DFT results

HfZrCN (space group P3m1) | HISS | density of states within about 0.4 eV of the Fermi energy 0.198 states/eV per atom
Rh2NiInC (space group P4/mmm) | HSE03 | incompressibility 227 GPa
M'-LuTaO4 (space group P2/c), Pd substituting for Lu, 1 in 4 | PBEsol+DMFT | largest lasting magnetic moment of any d shell in the paramagnetic regime 0.752 μB | largest equal-time local magnetic moment of any d shell 1.188 μB
Ga2AlAs3 (space group Cc), carbon at the arsenic position (C_As) (site 3 of 3), site fraction 1/24 | MS-PBEl (remark: doubtful: it includes the strain energy of another functional's geometry) | substitutional energy 2.60 eV
V3Ga2N (space group P4132) | DFT-PBEsol | density of states within about 0.4 eV of the Fermi energy 0.633 states/eV per atom
VMn2As (space group Fm-3m), germanium at the arsenic position (Ge_As), site fraction 1/8 | MACE-MPA-0 (machine-learned potential) | substitutional energy -0.30 eV
(100)-oriented Ag2GeTe3 surface (space group Imm2), 8.9-Å-thick slab | SevenNet-0 (machine-learned potential) | E_surf 0.15 J m-2
WMo6 (space group I4/mmm) | DFT-HSE06 (remark: doubtful: it includes the strain energy of another functional's geometry) | ΔEf 0.00 eV/atom